DFT results

harmonic transition-state theory on RPBE//rev-vdW-DF2 run on the reaction Ru(acac)3* → Ru(acac)2* + acac* on Ru(0001) precovered with 5.0 O per nm², 1.59 nm² cell, acac: acetylacetonate (remark: the barrier may be far too high, as the path may not begin at the reactant's lowest pose; any barrier to entering the layer is left out; DFT didn't follow the whole path; may be too fast, as any rise to the separated fragments isn't counted) finished: log10 of the reaction probability per collision from the gas (300 °C, if the layer doesn't block it) = -36.2
harmonic transition-state theory on optB88-vdW//rev-vdW-DF2 run on MoCl5* → MoCl4* + Cl* on Mo(110) already carrying 5.3 × 10¹⁴ CO/cm², 1.12 nm² cell (remark: the same calculation in rev-vdW-DF2 missed its lab check on clean surfaces' barriers; any barrier to entering the layer is left out; may be too fast, as any rise to the separated fragments isn't counted) finished: log10 of the reaction probability per collision from the gas (300 °C, if the layer doesn't block it) = 0.0